compound, system, method, remark, bond length Cl-Sn [Å], shortest bond length Cl-Ni (to the surface) [Å], longest bond length Cl-Ni (to the surface) [Å], height above the adsorbate-free surface's top heavy atom [Å]
"NiSi(010) (clean surface, Pnma indexing, b = shortest axis)", "Cl atom (in Cl2Sn; bonded to Sn, and to 2 Ni of the surface) of reacted SnCl4 (split into Cl2Sn (on Ni and Si) and 2 × Cl (on Si)), surface concentration Γ = 0.89 nm⁻²", r2SCAN+rVV10, "the thin slab distorts; the surface is metastable, as it has a lower form; other products may be lower", 2.68, 2.39, 2.54, 2.1